| crystal | space group | case | method | remark | result |
|---|---|---|---|---|---|
| SrCaYBiO6 | P-1 | (001) surface, ending in 2 O over YBi, from the bulk band edges | HSE06 | - | ionisation energy 6.65 eV |
| AgBi2Se3Cl | P21/m, monoclinic | Bi_Ag, growth conditions giving the lowest defect formation energy | r²SCAN+rVV10 with HSE06 band edges | further charges may be stable | formation energy with the Fermi level at midgap 0.00 eV |
| Ag2Al2Se3S | C2, monoclinic | (110) face, terminated by Ag over Se, from the bulk band edges | r2SCAN | - | E_vac − E_CBM 3.88 eV |
| Ca5ZnO6 | C2/m, monoclinic | O_i | r²SCAN with HSE06 band edges | - | zero-phonon transition energy for hole capture by the q = -1 defect 3.05 eV; Franck–Condon relaxation energy on hole trapping by the -1 charge state 2.00 eV; average vibrational quantum for hole capture by a center of charge -1 34 meV; lower bound on the HR factor for hole capture at charge -1 58.0; classical nonradiative hole-trapping barrier (defect charge -1 before capture) 0.14 eV; photoluminescence peak energy for radiative recombination of a valence-band hole with the defect in charge state -1 1.05 eV |
| FeCl2·2H2O | C2/m | (110) surface, ending in H over ClO | r²SCAN+U+rVV10 | - | calculated energy gap at the surface 3.37 eV |
| lead sesquioxide | P21/c, monoclinic | V_O, Wyckoff position 4e at (0.37, 0.13, 0.76), chemical potentials fixed by the host's decomposition products | r²SCAN with HSE06 band edges | further charges may be stable | formation energy with the Fermi level at midgap 1.20 eV |
| SrTeO3 | P21/c | (001) surface, ending in O over Sr | r2SCAN | - | depth of empty surface states below the conduction band minimum 0.11 eV; directionally averaged tensile surface stress 0.0 N/m |
| C3H4KN7O | P21, monoclinic | (100) face, terminated by half a plane of N over N, K, half a plane of N and N | r²SCAN+rVV10 | - | outward shift δz of outer N atoms with respect to mid-slab 0.10 Å |